We ran revPBE+D3(BJ) on bromellite (beryllia) (remark: doubtful; without LO-TO splitting) and found that its maximum zone-center phonon frequency (no LO-TO splitting) is 1083 1/cm. In experiments on it, the highest zone-centre phonon is 1097 cm⁻¹ (bromellite, Raman).

When Mg2CdZnSe4 (Pm, #6) (-2% uniaxial strain parallel to [100]) is calculated with r2SCAN+D3(BJ), the strain energy per atom is 2.185 meV per atom and the uniaxial stress σ (positive in tension) is -1.338 GPa.

We ran DFT (LDA) on In4P2BiSb (R3m) and found that its volume per atom is 29.8 A^3/atom.

When Mg3S2Se (I4/mmm, #139) is calculated with DFT-PBEsol, the calculated E_g is 2.36 eV.

When TiPtSi2 (Pmmm, #47) (-3.6% uniaxial strain parallel to [010]) is calculated with DFT-PBEsol, the N(E) within ~0.4 eV of E_F is 0.542 states/eV per atom, the strain energy per atom is 1.474 meV per atom and the uniaxial stress σ (positive in tension) is -1.330 GPa.

We ran PBE0 on SrAl2TiO6 (R32, #155) (pressurized to 6 GPa) and found that its calculated E_g is 3.86 eV.

When Si2As2O (Cmc21, #36) is calculated with HSE06@PBE, the calculated E_g is 1.65 eV.

We ran DFT-PBE on MgSnSb2 (Ima2, #46) and found that its length of lattice vector a is 6.266 Å, its length of lattice vector b is 8.376 Å, its cell parameter along the c axis is 8.427 Å, its D_calc is 5.805 g/cm3 and its avg. NN distance r_NN is 2.989 Å.

When LaLuCO (R3m) (+1.5% uniaxial strain along [0001]) is calculated with DFT-r2SCAN, the calculated E_g is 0.44 eV.

We ran optB86b-vdW on YScIn2N4 (Pmm2, #25) and found that its calculated lowest direct bandgap is 1.459 eV.

When Cu3PAs (Cmme, #67) is calculated with PET-MAD-S 1.6 (machine-learned potential), the E_f is 0.11 eV per atom.

We ran DFT-PBEsol on Ru4Ir3 (P3m1, #156) (pressurized to 12 GPa) and found that its (V − V_0)/V_0 is -2.985 %.

When Rb3FeF6 (I4/mmm) is calculated with DFT-PBEsol, the volume per atom is 19.5 A^3/atom.

We ran PBEsol0 on Ba3ZrTi2O9 (P4/mmm, #123) (-3.6% (001) biaxial strain) and found that its calculated lowest direct bandgap is 4.160 eV.

We ran DFT-PBE on GeSiO4 (C2221, #20) and found that its hole effective mass m_h* harmonically averaged over directions is 2.646 m_e.

We ran EAM (force field) on TiPt2Pd (P4mm, #99) and found that its c44 is 59.56 GPa, its Poisson's ratio (Hill) is 0.390, its polycrystalline P-wave velocity is 4.130 km s⁻¹, its shear sound speed (polycrystalline) is 1.752 km s⁻¹ and its Debye characteristic temperature from elastic data is 236.1 K.

When wurtzite MgS (P63mc) is calculated with DFT-r2SCAN, the calculated E_g is 4.16 eV.

When an atomically thin sheet of GaAsP2 (+1.5% uniaxial strain along the shortest lattice vector, other dimensions fixed) is calculated with HSE06@PBE (remark: doubtful), the electron affinity (EA) is 5.03 eV.

When In3AlP4 (R3m, #160) (+1% (0001) biaxial strain) is calculated with DFT-PBEsol (remark: doubtful), the average ε_∞ is 10.62 and the orientationally averaged refractive index in the long-wavelength limit is 3.258.

We ran DFT (LDA) on NaAgSc2S4 (C2/m, #12) (pressurized to 1 GPa) and found that its calculated lowest direct bandgap is 1.342 eV.

When NaLaTiO4 (I4mm, #107) is calculated with SevenNet-l3i5 (machine-learned potential), the c44 is 55.85 GPa, the Poisson's ratio (Hill) is 0.318, the polycrystalline P-wave velocity is 6.518 km s⁻¹, the shear sound speed (polycrystalline) is 3.364 km s⁻¹ and the Debye characteristic temperature from elastic data is 475.1 K.

We ran DFT-PBEsol on Fe2Co3Ni3 (P4mm, #99) (+3% (001) biaxial strain) and found that its magnetic moment per atom is 1.50 μB/atom.

We ran DFT-HSE06 on ScYO3 (R-3, #148) (lattice fixed to that of ScInO3) and found that its calculated lowest direct bandgap is 6.519 eV.

When KSrHfBiO6 (P42/mmc, #131) is calculated with SevenNet-0 (machine-learned potential), the shear sound speed (polycrystalline) is 3.397 km s⁻¹ and the Debye characteristic temperature from elastic data is 457.0 K.